{"formula": "Hf2MoO6", "sg": "P-1", "xc": "r²SCAN+U and HSE06", "strongest infrared line wavenumber [1/cm]": 402, "IR intensity of the most intense mode [km/mol]": 2108, "total integrated IR intensity [km/mol]": 10476, "largest ωLO among the polar modes [1/cm]": 786}
{"formula": "Pb4IF7", "sg": "Cmcm", "xc": "r2SCAN", "remark": "has imaginary modes", "optical permittivity ε_opt": 3.98, "n": 2.00, "optical anisotropy Δn": 0.082, "sub-gap reflectivity R": 0.110, "αe [Å³ per formula unit]": 27.2, "largest ωLO among the polar modes [1/cm]": 376}
{"formula": "As₂Sr₂Zn", "sg": "Cmc2₁", "case": "at 300 K", "xc": "r²SCAN+rVV10", "lattice contribution to the thermal conductivity along a within one grain of size 100 nm [W/(m K)]": 1.7, "κL ∥ b (within one 100 nm grain) [W/(m K)]": 0.74, "lattice thermal conductivity along the c axis within a single 100 nm grain [W/(m K)]": 1.2}
{"formula": "CoInO₆Sr₃", "sg": "R3̄c", "case": "at 600 K", "xc": "r²SCAN+U", "cutoff frequency for 50% of the phonon heat transport in 100 nm grains [1/cm]": 81, "cutoff frequency for 90% of the phonon heat transport in 100 nm grains [1/cm]": 216}
{"formula": "zircon O₄ScV", "case": "p-type conduction", "xc": "HSE06 + spin-orbit coupling", "largest ratio of power factor to scattering time at 300 K [×10¹⁰ W/(m K² s)]": 9.6, "largest ratio of power factor to scattering time at 600 K [×10¹⁰ W/(m K² s)]": 27, "largest ratio of power factor to scattering time at 900 K [×10¹⁰ W/(m K² s)]": 43}
{"formula": "InAlO3", "sg": "R-3", "case": "electrons", "xc": "r²SCAN + spin-orbit coupling", "Seebeck coefficient S at T = 300 K and doping concentration 1e+18 cm⁻³ [uV/K]": -342, "Seebeck coefficient S at T = 300 K and doping concentration 1e+19 cm⁻³ [uV/K]": -159, "Seebeck coefficient S at T = 300 K and doping concentration 1e+20 cm⁻³ [uV/K]": -44}
{"formula": "Br₉Cs₃Ti₂", "sg": "Cmc2₁", "observed": "Br9Cs3Ti2 (P63/mmc): formation enthalpy = -623 kcal/mol", "xc": "r²SCAN+U+rVV10", "ΔHf [eV atom⁻¹]": -1.8}
{"formula": "ordered Mg₀.₅Cd₀.₅Se", "sg": "Cm", "xc": "r²SCAN and r²SCAN+rVV10", "remark": "signs depend on the cell's orientation", "linear electro-optic coefficient r23 [pm/V]": -0.66, "linear electro-optic coefficient r42 [pm/V]": -0.55, "linear electro-optic coefficient r53 [pm/V]": 0.20, "linear electro-optic coefficient r31 [pm/V]": 0.17}
{"formula": "Ag₂AsPSe₄", "sg": "P1", "case": "conduction-band electrons", "xc": "HSE06 + spin-orbit coupling", "Seebeck coefficient S at T = 900 K and doping concentration 1e+18 cm⁻³ [uV/K]": -707, "Seebeck coefficient S at T = 900 K and doping concentration 1e+19 cm⁻³ [uV/K]": -509, "Seebeck coefficient S at T = 900 K and doping concentration 1e+20 cm⁻³ [uV/K]": -316, "Seebeck coefficient S at T = 900 K and doping concentration 1e+21 cm⁻³ [uV/K]": -141}
{"formula": "FMn₅O₉", "sg": "P1", "case": "at 300 K", "xc": "r²SCAN+U+rVV10", "lattice contribution to the thermal conductivity along a within one grain of size 100 nm [W/(m K)]": 5.1, "κL ∥ b (within one 100 nm grain) [W/(m K)]": 31, "lattice thermal conductivity along the c axis within a single 100 nm grain [W/(m K)]": 29}
{"formula": "F₆PdTi", "sg": "R3̄", "xc": "r2SCAN", "frequency of the highest phonon mode [1/cm]": 700, "maximum ωLO(Γ) [1/cm]": 700, "first moment of the normalized phonon density of states [1/cm]": 286, "Debye temperature from the mean phonon frequency [K]": 549, "widest gap in the phonon density of states [1/cm]": 109, "ZPVE [meV/atom]": 53.2}
{"formula": "HgI₂O₂Pb₂", "sg": "C2/m", "xc": "r²SCAN+rVV10", "vibrational Helmholtz free energy at 50 K [meV/atom]": 27, "vibrational Helmholtz free energy at 100 K [meV/atom]": 19, "vibrational Helmholtz free energy at 200 K [meV/atom]": -10, "vibrational Helmholtz free energy at 298 K [meV/atom]": -49, "vibrational Helmholtz free energy at 600 K [meV/atom]": -213, "vibrational Helmholtz free energy at 1000 K [meV/atom]": -488}
{"formula": "MgZrPt2Sb2", "sg": "I-42d", "case": "holes", "xc": "HSE06 + spin-orbit coupling", "largest ratio of power factor to scattering time at 300 K [×10¹⁰ W/(m K² s)]": 4.3, "largest ratio of power factor to scattering time at 600 K [×10¹⁰ W/(m K² s)]": 14, "largest ratio of power factor to scattering time at 900 K [×10¹⁰ W/(m K² s)]": 28}
{"formula": "As₄Ba₃Cu₂Zn₂", "sg": "P3̄m1", "case": "at 300 K", "xc": "r²SCAN+rVV10", "lattice thermal conductivity κL [W/(m K)]": 3.4, "phonon thermal conductivity of the isotopically pure crystal [W/(m K)]": 3.4, "polycrystalline lattice thermal conductivity (100 nm grain size) [W/(m K)]": 2.3, "thermal diffusivity due to phonons [mm²/s]": 2.1, "isochoric heat capacity Cv [MJ/(m³ K)]": 1.65, "Cv-weighted anharmonic phonon linewidth as % of frequency": 2.0}
{"formula": "Rb5Li6B11O22", "sg": "C2", "xc": "r2SCAN", "optical permittivity ε_opt": 2.37, "ionic dielectric constant": 4.46, "n": 1.54, "optical anisotropy Δn": 0.033, "sub-gap reflectivity R": 0.045, "αe [Å³ per formula unit]": 40.8}
{"formula": "Ca₃Ga₃Rh₂", "sg": "Pnma", "xc": "PBEsol", "electron–phonon coupling constant λ": 0.41, "share of the total EPC constant due to the three lowest-frequency phonon branches [%]": 16, "superconducting Tc [K]": 0.23, "anisotropic superconducting transition temperature [K]": 0.24, "Tc^McMillan [K]": 0.27, "Tc^AD [K]": 0.28}